Cu2O3 (copper oxide) (Fdd2) | r²SCAN | ρ_calc: 5.930 g/cm^3 | average nearest-neighbor distance: 1.823 Å | lattice parameter a: 9.617 Å | lattice parameter b: 11.96 Å | c: 3.412 Å | mean Cu-site bond distance (CN = 4): 1.853 Å
TiSi3C4 (P3m1) | PET-OMAD-S (machine-learned potential) | frequency of the lowest Γ-point optical mode (negative values denote imaginary frequencies): 115.8 cm⁻¹ | direction-averaged lattice contribution to the thermal conductivity at 300 K: 130.8 W/m-K | κ_L (⊥ c, 300 K): 166.6 W/m-K | κ_ph ∥ c at 300 K: 59.05 W/m-K | directionally averaged lattice thermal conductivity at 300 K without isotope scattering: 147.1 W/m-K
MgHf3N4 (Pm-3m) | r²SCAN | computed electronic band gap: 0.00 eV
intermetallic MnMo4 (R-3m) | MS-PBEl (remark: not the ground state) | net magnetic moment μ: 0.55 μB/atom
ZrHf3N4 (zirconium hafnium nitride) (I4/mmm), on the lattice of ZrTi3N4 | r²SCAN | computed electronic band gap: 0.00 eV
PbZn3SSe3 (Cm), on the lattice of HgZn3SSe3 | HSE06 (remark: without LO-TO splitting) | ω_max(Γ): 331 cm⁻¹
BaAu2PbTe4 (barium gold lead telluride) (I222) | HSE06 | Debye temperature from elastic constants: 106.3 K
K3RbI4 (Cmmm) | HSE06 | computed electronic band gap: 4.99 eV
RbNbTe3 (rubidium niobium telluride) (Cmc21) | PBEsol | formation energy: -0.58 eV atom⁻¹
NaRhSe2 (sodium rhodium selenide) (P-3m1) | LDA+SOC | conduction-band effective mass: 0.25 m_0
SrMg2Sb2 (strontium magnesium antimonide) (I4/mmm) | r²SCAN | computed electronic band gap: 0.65 eV
Zr2VB4 (Immm) | PET-OMAD-S (machine-learned potential) | incompressibility: 196 GPa
Ba2ScZrO6 (barium scandium zirconium oxide) (Fm-3m) | OFR2 | volume: 14.6 A^3/atom
Mg6RuIn2 (P-62m) | MACE-MPA-0 (machine-learned potential) | formation energy: -0.09 eV atom⁻¹
Mg3InN3 (magnesium indium nitride) (P4/mmm) | LDA | formation energy: -0.72 eV atom⁻¹
BaCu2GeS3Se (P1), -2% biaxial strain in the (100) plane | PBEsol (remark: without LO-TO splitting) | ω_max(Γ): 386 cm⁻¹